{"compound": "In-site vacancy near the interface of Al2O3 atop In-terminated InP(001)", "system": "3.5 Å deep in InP, measured from interface 1 (upper cation-terminated (001) face of InP against Al2O3), 4 P neighbours", "method": "HSE06", "remark": "one site in one model; a metastable level; this method missed its lab check", "optical (vertical) defect level for charge -2 → -3, referenced to the valence band edge of InP [eV]": 1.54, "Franck-Condon shift in the final state of the -2 → -3 charge transition [eV]": 0.46, "optical (vertical) defect level for charge -3 → -2, referenced to the valence band edge of InP [eV]": 0.81, "Franck-Condon shift in the final state of the -3 → -2 charge transition [eV]": 0.27, "offset ΔQ of the potential energy minima in the configuration coordinate diagram, -2/-3 [amu^½ Å]": 4.7}